Computed values

When a cluster of 6 Ni atoms on a single layer of 1T-HfS₂ (lowest-energy structure found, unreacted with the surface) is calculated with rev-vdW-DF2 (remark: the same calculation in r2SCAN+rVV10 missed its lab check; a larger cell may hold a lower, longer shape; rests on an intact structure that is metastable against reacting with the surface; the program warned about an electronic state; the flat form isn't level), the per-atom atomisation energy of the adsorbed cluster into gas-phase atoms, leaving the clean slab is 4.01 eV.